According to r²SCAN, Hf₂N₂Po (C2/c) has a compression modulus of 87 GPa. At the r²SCAN level, x-dicalcium silicate (P2₁/c) shows a compression modulus of 79 GPa.